Simulation summary

formula  case  theory  DOS near EF (about ±0.2 eV) [states/eV per atom]
B19′ NiTi(0 0 1) slab  18.6 Å film  HSE12s  0.392